First-principles data

WC predicts that RuPt2 in P-3m1 has a density of states within about 0.2 eV of the Fermi level of 1.289 states/eV per atom and a mean Fermi velocity of 4.061 10⁵ m/s.
HSE06 predicts that ScAgGa in P-6m2 (+1.5% uniaxial strain along [1-100], other dimensions held) has a density of states within about 0.2 eV of the Fermi level of 0.500 states/eV per atom, a mean Fermi velocity of 5.548 10⁵ m/s, an energy relative to the unstrained cell of 2.408 meV/atom and a uniaxial stress, positive in tension of 2.629 GPa.
r2SCAN gives Sc<sub>2</sub>HfN in Immm, #71 (biaxial ε<sub>∥</sub> = -2.4%, (001) plane) a density of states within about 0.2 eV of the Fermi level of 0.738 states/eV per atom, a mean Fermi velocity of 2.963 10⁵ m/s, an energy relative to the unstrained cell of 19.13 meV/atom and a mean in-plane stress, positive in tension of -7.303 GPa.
PBEsol gives HfZrTa2Ge2 in I4mm a density of states within about 0.2 eV of the Fermi level of 0.459 states/eV per atom, a shear modulus (Hill average) of 68.84 GPa, a Young's modulus (Hill average) of 181.2 GPa, an elastic constant C11 of 212.7 GPa, an elastic constant C12 of 181.9 GPa and an elastic constant C13 of 91.00 GPa.
HISS predicts that TiNbSi in P4/nmm, #129 has a density of states within about 0.2 eV of the Fermi level of 0.392 states/eV per atom.
LAK predicts that SiC in Cm, #8 (under 3 GPa pressure) has a density of states within about 0.2 eV of the Fermi level of 0.144 states/eV per atom.
SOGGA gives RuPdSi in F-43m a density of states within about 0.2 eV of the Fermi level of 0.682 states/eV per atom, a mean Fermi velocity of 5.195 10⁵ m/s, a shear modulus (Hill average) of 70.06 GPa, a Young's modulus (Hill average) of 190.1 GPa, an elastic constant C11 of 398.6 GPa and an elastic constant C12 of 131.9 GPa.
r2SCAN gives Pd5SiAs in P4/mmm a density of states within about 0.2 eV of the Fermi level of 0.456 states/eV per atom, a shear modulus (Hill average) of 44.46 GPa, a Young's modulus (Hill average) of 122.9 GPa, an elastic constant C11 of 213.3 GPa, an elastic constant C12 of 158.5 GPa and an elastic constant C13 of 151.3 GPa.
AM05 gives Sr<sub>3</sub>InO in Pm-3m, #221 (+2% biaxial strain parallel to (001), zero out-of-plane strain) a density of states within about 0.2 eV of the Fermi level of 0.920 states/eV per atom, an energy relative to the unstrained cell of 4.972 meV/atom and a mean in-plane stress, positive in tension of 1.503 GPa.
r2SCAN predicts that CaPdAl in P4/nmm, #129 has a density of states within about 0.2 eV of the Fermi level of 0.530 states/eV per atom, a Drude plasma energy (mean over directions) of 5.365 eV, a Drude plasma energy (in the basal plane) of 6.233 eV, a Drude plasma energy (along c) of 2.944 eV, a resistivity times mean free path, ρλ (mean over directions) of 12.12 10⁻¹⁶ Ω m² and a resistivity times mean free path, ρλ (in the basal plane) of 9.174 10⁻¹⁶ Ω m².
LDA+SOC predicts that MgHfCu<sub>2</sub>Ga<sub>2</sub> in P-3m1, #164 has a density of states within about 0.2 eV of the Fermi level of 0.283 states/eV per atom.
PBEsol predicts that V<sub>2</sub>W in I4/mmm, #139 (in the Ta<sub>2</sub>W lattice) has a density of states within about 0.2 eV of the Fermi level of 1.478 states/eV per atom and a mean Fermi velocity of 3.057 10⁵ m/s.
PBEsol gives BaSrAlGe in Amm2, #38 a density of states within about 0.2 eV of the Fermi level of 0.641 states/eV per atom, a mean Fermi velocity of 2.461 10⁵ m/s, a shear modulus (Hill average) of 19.72 GPa, a Young's modulus (Hill average) of 48.62 GPa, a Drude plasma energy (mean over directions) of 1.944 eV and a resistivity times mean free path, ρλ (mean over directions) of 39.29 10⁻¹⁶ Ω m².
OFR2 predicts that PtCo<sub>2</sub>Si<sub>2</sub> in P4/mbm, #127 has a density of states within about 0.2 eV of the Fermi level of 0.585 states/eV per atom.
LDA gives Al<sub>2</sub>B<sub>3</sub>N<sub>4</sub>As in Imm2, #44 (in the Al<sub>2</sub>B<sub>3</sub>N<sub>4</sub>P lattice) a density of states within about 0.2 eV of the Fermi level of 0.046 states/eV per atom.
HSE06 gives Zr<sub>2</sub>AuAl<sub>2</sub> in P4/mbm, #127 a density of states within about 0.2 eV of the Fermi level of 0.229 states/eV per atom.
MGGAC gives Pd<sub>3</sub>Se<sub>2</sub> in R32, #155 (under 2.5 GPa pressure) a density of states within about 0.2 eV of the Fermi level of 0.368 states/eV per atom.
HSE06 predicts that TaZrCrRu in P4mm, #99 has a density of states within about 0.2 eV of the Fermi level of 0.333 states/eV per atom, a spin polarisation near the Fermi level of -67.29 % and a largest spin moment on one atom of 1.963 μB.
MS0 gives La<sub>2</sub>Ni<sub>3</sub>Ge in P-6m2, #187 (biaxial ε<sub>∥</sub> = +0.5%, (0001) plane) a density of states within about 0.2 eV of the Fermi level of 0.653 states/eV per atom, an energy relative to the unstrained cell of 0.601 meV/atom and a mean in-plane stress, positive in tension of 0.858 GPa.
LDA predicts that SrRuIrSi<sub>2</sub> in I-4m2, #119 has a density of states within about 0.2 eV of the Fermi level of 0.436 states/eV per atom.
r²SCAN+SOC gives Mg<sub>4</sub>CuGa in I422, #97 (+3% biaxial strain parallel to (100), zero out-of-plane strain) a density of states within about 0.2 eV of the Fermi level of 0.344 states/eV per atom, an energy relative to the unstrained cell of 11.66 meV/atom and a mean in-plane stress, positive in tension of 3.132 GPa.
mTASK predicts that WPt<sub>2</sub> in I4/mmm, #139 has a density of states within about 0.2 eV of the Fermi level of 0.439 states/eV per atom and a mean Fermi velocity of 2.873 10⁵ m/s.
PBEsol predicts that TiIrCuGa in F-43m, #216 has a density of states within about 0.2 eV of the Fermi level of 0.827 states/eV per atom, a mean Fermi velocity of 2.847 10⁵ m/s, a shear modulus (Hill average) of 33.86 GPa, a Young's modulus (Hill average) of 96.09 GPa, an elastic constant C11 of 203.8 GPa and an elastic constant C12 of 194.1 GPa.
HSE06 gives La<sub>2</sub>MnCoSi<sub>6</sub> in Amm2, #38 (biaxial ε<sub>∥</sub> = -2.25%, (001) plane) a density of states within about 0.2 eV of the Fermi level of 0.272 states/eV per atom, an energy relative to the unstrained cell of 12.73 meV/atom and a mean in-plane stress, positive in tension of -5.492 GPa.